Computed values

Compound; Space group; System; Theory; Remark; Static dielectric constant κ; measured
gallium oxide (Ga2O3); Pnma; -; r2SCAN meta-GGA; doubtful: the cells may differ in a second way, such as a distortion that only some of them made, so their differences needn't come from the stated change; 8.1; Ga2O3 (C2/m): static permittivity 10 (approximate)
MgCdZn2S4; R3m; -3.6% uniaxial strain along [11-20]; r2SCAN meta-GGA; -; 8.2; -
Al4BrClI2Te4; P1; -; r²SCAN+D3(BJ); -; 5.9; -
francium cesium hydride (Fr2CsH3); I4/mmm; -; r²SCAN+D3(BJ)-ATM; -; 9.5; -
LaCuS2; P3m1; at 3 GPa; r2SCAN meta-GGA; -; 14.1; -
rubidium barium tantalum oxide (RbBa2TaO5); Immm; (010) plane strained biaxially by +0.8%; DFT (PBEsol); doubtful: two programs disagree under PBEsol; 48.7; -
Na2CuAsS4; I-42m; -; DFT (PBEsol); doubtful; 9.8; -
BLiSe2; I-42d; -; DFT (PBEsol); -; 8.5; -
YWN3; Cmcm; -; r2SCAN meta-GGA; -; 17.7; -
Y2AlGaO6; P21/c; -; DFT (PBEsol); -; 18.1; -
CaFH2Rb; P4/mmm; uniaxially strained by +0.8% along [100]; N12; -; 12.9; -
rubidium potassium sodium sulfide (RbK3Na4S4); I4mm; -; r2SCAN meta-GGA; -; 8.1; -
LiHS; Ama2; on the lattice of LiHSe; DFT-LDA; -; 5.7; -
BaSrAl4S4Se4; C222; -; DFT (PBEsol); -; 8.9; -
As4S8Si; F-43m; pressure: 2 GPa; r2SCAN meta-GGA; -; 25.5; -
magnesium potassium gallium sulfide (Mg2KGaS4); I-42m; -; r2SCAN meta-GGA; -; 7.6; -
rubidium lithium rhodium bromide (Rb2LiRhBr6); P-3m1; uniaxially strained by +1% along [11-20]; DFT (PBEsol); -; 8.5; -
As3B4GaPSb; P1; uniaxially strained by -0.8% along [100]; DFT (PBEsol); -; 11.9; -
rhombohedral KNbO3; R3m; +2% biaxial strain in the (0001) plane; DFT (PBEsol); -; 33.1; unstrained KNbO3 (Amm2): static permittivity 700 (293 K, approximate value)
Rb2S2Te; Cmc2_1; (001) plane strained biaxially by +3%; r2SCAN meta-GGA; -; 8.8; -
yttrium gallium aluminum nitride (YGaAl2N4); Pmm2; uniaxially strained by +2.4% along [010]; DFT (PBEsol); -; 11.4; -
BeMgP4SiSn; I-4; -; r2SCAN meta-GGA; -; 11.0; -
BrPbTeTl; R3m; in the TlPbTeCl lattice; DFT (PBEsol); doubtful; 26.5; -
O7Sb2Zn2; C2/m; -; r²SCAN+D3(BJ)-ATM; -; 10.5; -